{"compound": "intermetallic Co2PtNi2", "system": "(001)-oriented slab, about 8 Å thick ({110} on the underlying tetragonal axes), with Pd for the outermost Co", "method": "LDA", "calculated energy band gap [eV]": 0.00}
{"compound": "InGa6As6Sb", "space_group": "Cm", "system": "neutral As-on-Ga antisite (site 6 of 6), 42-atom cell, from the pure elements", "method": "r²SCAN+rVV10", "remark": "doubtful: it includes the strain energy of another functional's geometry", "formation energy [eV]": 2.07}
{"compound": "ZrTiNb2Si8", "space_group": "C222", "method": "PET-OMat-S (machine-learned potential)", "transverse sound velocity vt of the polycrystalline aggregate [km/s]": 4.765, "Debye temperature from elastic wave velocities [K]": 634.0}
{"compound": "K3H2F", "space_group": "Immm", "method": "PET-MAD-S 1.6 (machine-learned potential)", "VRH shear modulus G [GPa]": 13.96, "aggregate Young's modulus Y (VRH) [GPa]": 33.86, "VRH Poisson's ratio": 0.213, "longitudinal acoustic velocity (polycrystalline average) [km/s]": 4.563, "transverse sound velocity vt of the polycrystalline aggregate [km/s]": 2.756, "Debye temperature from elastic wave velocities [K]": 329.7}
{"compound": "orthorhombic intermetallic Sr2Rh4ZnGa3", "space_group": "C222", "system": "Tl_Ga defect (4-fold site), 1 in 9", "method": "r2SCAN", "substitutional energy [eV]": 1.13}
{"compound": "orthorhombic intermetallic Nb5VCoRh", "space_group": "Pmm2", "method": "r2SCAN", "average volume per atom [Å³ per atom]": 16.0}
{"compound": "Co3Si", "space_group": "Pmmn", "system": "(100) surface, 5.9 Å film", "method": "r2SCAN", "magnetization M [μB per atom]": 1.16}
{"compound": "orthorhombic intermetallic Co3NiCu3", "space_group": "Imm2", "method": "PET-OMat-S (machine-learned potential)", "remark": "without LO-TO splitting", "highest optical phonon frequency at Γ [1/cm]": 259}